Simulation summary

Task: estimate the PET-MAD-S 1.6+D3(BJ) (machine-learned potential) result for a (010) slab of monoclinic InCuSrSe3 [P2_1/m] (t_film = 4.0 Å).
Answer: surface formation energy 0.5 J/m²

Q: What does r2SCAN+rVV10 give for the (001) surface of VP4 [C2/m] (19.5 Å film) (remark: doubtful: it includes the strain energy of another functional's geometry)?
A: The surface formation energy is 1.7 J/m².

Task: estimate the HSE06 result for the (10-10) surface of FrSnAs [P63mc] (7.3 Å film) (remark: doubtful: it includes the strain energy of another functional's geometry).
Answer: surface formation energy 0.4 J/m²

Task: estimate the HISS result for the (100) surface of LaCuIn2 [Cmcm] (9.0 Å film) (remark: doubtful: it includes the strain energy of another functional's geometry).
Answer: surface formation energy 1.1 J/m²

Q: What does SevenNet-l3i5 (machine-learned potential) give for a (100) slab of tetragonal SnRh3 [I4/mmm] (t_film = 4.0 Å)?
A: The surface formation energy is 1.5 J/m².

Q: What does HSE06 give for the (11-20) surface of SrCaNF [R3m] (10.8 Å film)?
A: The surface formation energy is 1.0 J/m².

Task: estimate the rev-vdW-DF2 result for a (110) slab of tetragonal HfY2P3 [I4/mmm] (t_film = 13.6 Å) (remark: doubtful: it includes the strain energy of another functional's geometry).
Answer: surface formation energy 0.9 J/m²

Task: estimate the PBEsol result for a (11-20) slab of hexagonal Rb3OI [P6_3/mmc] (t_film = 15.4 Å).
Answer: surface formation energy 0.1 J/m²